gaseous YH(NEtMe)2 (name: bis(ethylmethylamido)hydridoyttrium) was studied in binary-encounter-Bethe (BEB) theory on Hartree-Fock orbitals with an ωB97M-V threshold (remark: not checked against measurements), where its total electron ionization cross section at 8 eV equals 0.0694 Å², its total electron ionization cross section at 10 eV equals 0.774 Å², its total electron ionization cross section at 12 eV equals 2.01 Å², its total electron ionization cross section at 15 eV equals 4.48 Å², its total electron ionization cross section at 20 eV equals 9.97 Å² and its total electron ionization cross section at 30 eV equals 17.9 Å².

Within LAK on r²SCAN geometries, an O atom (bonded to 3 Ga; 3.60 Å from the defect) at an O vacancy (charge 0; the missing O was bonded to 3 Ga; nearest metals Ga at 1.3 Å, Ga at 1.4 Å, Ga at 3.0 Å, Ga at 3.2 Å and Ga at 3.5 Å) in a-Ga-Zn-O (cation ratio Ga:Zn = 5:1) (remark: such values missed their lab check; a learned potential made the glass; includes a lasting rearrangement of the glass) is found to have an oxygen-17 quadrupolar coupling C_Q of 4.78 MHz.

Within r²SCAN+rVV10, a Cl atom (bonded to Ta of the surface; one of 2 alike) of reacted SOCl2 (split into OS (on Ta) and 2 × Cl (on Ta)) on clean, distorted cubic TaN(100) surface (adsorbate coverage of 0.65 per nm²) (remark: the thin slab distorts; the surface is metastable, as it has a lower form; other products may be lower) is found to have an adsorbate–substrate bond distance d(Cl–Ta) of 2.38 Å and a height h above the top non-H atom of the adsorbate-free slab of 1.8 Å.

the addition VOCl3(g) + HI(g) → V(OH)Cl3I(g) was studied in ωB97M-V//ωB97X-D3(BJ) (remark: not checked against measurements), where its 298 K reaction enthalpy equals 84.6 kJ mol⁻¹, its Gibbs free energy of reaction at 100 °C and 1 bar equals 137.6 kJ mol⁻¹, its Gibbs free energy of reaction at 200 °C and 1 bar equals 152.0 kJ mol⁻¹, its Gibbs free energy of reaction at 300 °C and 1 bar equals 166.3 kJ mol⁻¹ and its Gibbs free energy of reaction at 400 °C and 1 bar equals 180.6 kJ mol⁻¹.

Within r²SCAN+rVV10 on rev-vdW-DF2 geometries, an ordered monolayer of the carboxylic acid C11H5F17O2 (R-COOH → RCOO* + ½ H2, R = 1H,1H,2H,2H-perfluorodecyl) on pristine Cu(110) (1-molecule cell, 2.79 molecules/nm²) (remark: not checked against measurements) is found to have a work function of the bare surface of 4.56 eV.

Within PBEsol on HSE06 geometries, the F_N–Mg_Ga complex in GaN (charge 0, spin 1/2, about C1 symmetry, nucleus: N with 4 Ga at 1.93 to 1.95 Å, 1.95 Å from the atom with the most spin) (remark: this charge is never the stable one) is found to have an isotropic part of the nitrogen-14 hyperfine tensor of 31.1 MHz, a ¹⁴N anisotropic hyperfine constant b (A∥ = a + 2b) of 3.16 MHz, an e²Qq/h (¹⁴N) of -0.16 MHz and a Voronoi atomic spin population ρ of 0.074 electrons.

the formation of acac* and O* from CH3C(O)2CHC(CH3)O* on the (100) surface of Rh (acac: acetylacetonate) was studied in rev-vdW-DF2 (remark: this method missed its lab check), where its E_a from the adsorbed reactant equals 0.23 eV.

Within binary-encounter-Bethe (BEB) theory on G0W0 levels//ωB97X-D3(BJ), gaseous Mo(OMe)3 (name: trimethoxomolybdenum) (remark: not checked against measurements) is found to have a σ_max (total electron-impact ionization) of 20.7 Å² and an electron energy at the ionization cross section maximum of 80 eV.

the Al adatom on single-layer 1T-SnS2 was studied in r²SCAN+rVV10 (remark: may depend on the cell and k-mesh), where its nearest-neighbour distance to S at the saddle point for the most facile hop equals 2.42 Å, its z_TS − z_top(clean) for the lowest-barrier hop equals 1.26 Å, its Bader charge at the saddle point of the lowest-barrier hop equals 1.43 e and its adatom spin moment magnitude (Hirshfeld) at the lowest-barrier hopping saddle point equals 0.37 Bohr magnetons.

A hydroxyl's O at interstitial H (charge +1) in amorphous In-Zn oxide (In:Zn = 1:3) was studied in LAK ΔSCF on r²SCAN geometries (remark: a learned potential made the glass; without the cell's charged background, about 0.2 eV higher per unit of positive charge; some sites include a lasting rearrangement of the glass), where its mean shift in O 1s core-electron binding energy (ΔCEBE) across 31 sites, measured from the oxygen average in the defect-free film equals 1.60 eV, its ΔBE(O 1s) relative to the O mean in the defect-free film (min of 31 sites) equals 0.91 eV, its E_b(O 1s, highest of 31 sites) − E_b(O 1s, defect-free film mean) equals 2.73 eV, its relative O 1s binding energy (O mean in the defect-free film set to zero), mean across the 6 sites with 2 In + 1 Zn coordination equals 1.55 eV, its relative O 1s binding energy (O mean in the defect-free film set to zero), mean across the 4 sites with 1 In + 1 Zn coordination equals 1.02 eV and its relative O 1s binding energy (O mean in the defect-free film set to zero), mean across the 8 sites with 1 In + 2 Zn coordination equals 1.88 eV.

the reaction Si2H6* → 2 SiH3* on Si-terminated NbSi2(10-12) precovered with 6.5 Br per nm² (surface cell area 1.53 nm²) was studied in harmonic transition-state theory on RPBE//rev-vdW-DF2 (remark: the surface itself rearranges; the layer rearranges into a higher form than its reference, and a lower one may exist; only an estimate, as no saddle converged), where its 300 °C reverse rate constant per site at unit coverages, log10(k/s⁻¹) equals -2.6 and its log10 of the unblocked reaction probability per gas-surface encounter at 300 °C (no blocking by the layer) equals -28.4.

Al(CH3CH(CH2)CH3)2(Me-amd) adsorbed on Al-terminated Ni2Al3(10-11) (Me-amd: N,N'-dimethylacetamidinate) was studied in rev-vdW-DF2 (remark: this method missed its lab check on binding energies), where its ΔG_ads (harmonic approximation, 200 °C, 10 Pa) equals -0.60 eV, its ΔG_ads (harmonic approximation, 300 °C, 10 Pa) equals -0.24 eV and its ΔG_ads (harmonic approximation, 400 °C, 10 Pa) equals 0.13 eV.

Within r²SCAN+rVV10, the band of the antisymmetric deformation of CH3 bonded to C (4 modes per cell) at the reacting site after the step O-H* + Ru(EtCp)(dmpd) → O-Ru(dmpd)* + EtCpH (dmpd = 2,4-dimethylpentadienyl) on hydroxylated α-cristobalite SiO2(101) (single silanols, 4.9 OH/nm²) (cell area 1.6 nm²) (remark: such values missed their lab check in r2SCAN+rVV10; the product may have lower forms) is found to have an intensity-weighted average harmonic wavenumber of 1470 cm-1 and a harmonic freq. (deuterated, H → D) of 1058 cm-1.

Within r²SCAN+rVV10, the reaction Nb-O + H2S → Nb-SH + H-O of one molecule with one Nb-O bond in Nb2O5 (amorphous) (a single typical 1.94 Å bond between the attacked Nb (bound to 7 O) and the leaving O (bound to 2 Nb, bond angle 166°)) (remark: a learned potential made the glass) is found to have a ZPVE contribution to the reactant-complex energy (w.r.t. the infinitely separated molecule and glass) of 0.12 eV.

an As vacancy near the interface of Al2O3 on Ga-terminated GaAs(001) (1.7 Å into the GaAs from interface 1, the upper cation-terminated (001) face of GaAs against Al2O3) was studied in HISS (remark: one site in one model; one charge is only metastable; the defect moves or rebonds away from this site; includes a wider rearrangement of the stack; the same calculation in HSE06 missed its lab check), where its (-1/-2) charge transition level above the VBM of GaAs equals 2.42 eV.

C_O defect near the interface between amorphous HfO2 and the amorphous InGaZnO4 beneath it (1.0 Å from interface 2 on the amorphous InGaZnO4 side) was studied in r2SCAN meta-GGA (remark: one site in one model; a metastable level in HSE06; the glass itself may hold the carrier; includes a wider rearrangement of the stack; the same calculation in HSE06 missed its lab check), where its (+5/+4) charge transition level above the VBM of amorphous InGaZnO4 equals 1.18 eV.